Calculated properties

Task: estimate the r2SCAN, with faces that a learned potential relaxed and DFT didn't result for the lithium tantalum oxide LiTa₇O₁₂ in P-31m, trigonal.
Answer: formation energy of a 5 nm particle, from slabs that a learned potential relaxed and DFT didn't -2.474 eV per atom

Q: What does PBEsol, with faces that a learned potential relaxed and DFT didn't give for the barium titanium oxide Ba₃TiO₅ in I4/mcm, tetragonal?
A: The formation energy of a 5 nm particle, from slabs that a learned potential relaxed and DFT didn't is -2.870 eV per atom.

Q: What does r2SCAN+rVV10, with faces that a learned potential relaxed and DFT didn't give for the copper zinc scandium telluride Cu₃ZnScTe₄ in P-43m, cubic?
A: The formation energy of a 5 nm particle, from slabs that a learned potential relaxed and DFT didn't is -0.335 eV per atom.

Q: What does r2SCAN, with faces that a learned potential relaxed and DFT didn't give for TiV4Ge3 in I4/mcm (face: (0 0 1))?
A: The formation energy of a 5 nm particle, from slabs that a learned potential relaxed and DFT didn't is -0.190 eV per atom.

Q: What does r2SCAN+rVV10, with faces that a learned potential relaxed and DFT didn't give for Zr₂MgTbNaB₅ in P-3m1, trigonal?
A: The formation energy of a 5 nm particle, from slabs that a learned potential relaxed and DFT didn't is -0.578 eV per atom.

Q: What does r2SCAN+U, with faces that a learned potential relaxed and DFT didn't give for the barium nickel platinum oxide Ba₂NiPtO₆ in P-3m1, trigonal?
A: The formation energy of a 5 nm particle, from slabs that a learned potential relaxed and DFT didn't is -1.721 eV per atom.

Task: estimate the r2SCAN+rVV10, with faces that a learned potential relaxed and DFT didn't result for Sr₈B₇O₂N₁₁S₄ in C2, monoclinic.
Answer: formation energy of a 5 nm particle, from slabs that a learned potential relaxed and DFT didn't -1.569 eV per atom

Task: estimate the r2SCAN, with faces that a learned potential relaxed and DFT didn't result for the potassium magnesium tungsten nitride K₄MgWN₄ in I222, orthorhombic.
Answer: formation energy of a 5 nm particle, from slabs that a learned potential relaxed and DFT didn't -0.425 eV per atom

Q: What does r2SCAN, with faces that a learned potential relaxed and DFT didn't give for B₂O₃ in P-6, hexagonal?
A: The formation energy of a 5 nm particle, from slabs that a learned potential relaxed and DFT didn't is -2.404 eV per atom.

Task: estimate the r2SCAN, with faces that a learned potential relaxed and DFT didn't result for NiLaNH₂ in P4/mmm, tetragonal (face: (0 0 1)).
Answer: formation energy of a 5 nm particle, from slabs that a learned potential relaxed and DFT didn't -0.582 eV per atom

Q: What does r2SCAN, with faces that a learned potential relaxed and DFT didn't give for intermetallic Ba₄Al₉ in I4/mmm, tetragonal (face: (0 0 1))?
A: The formation energy of a 5 nm particle, from slabs that a learned potential relaxed and DFT didn't is 0.104 eV per atom.

Task: estimate the r2SCAN, with faces that a learned potential relaxed and DFT didn't result for Zr3O in R-3c.
Answer: formation energy of a 5 nm particle, from slabs that a learned potential relaxed and DFT didn't -1.226 eV per atom